Simulation summary

[r²SCAN] V4Fe3Co (P4/mmm, tetragonal): formation energy = -0.06 eV per atom
[r²SCAN] MgZr2Al2 (P4/mbm, tetragonal): formation energy = -0.36 eV per atom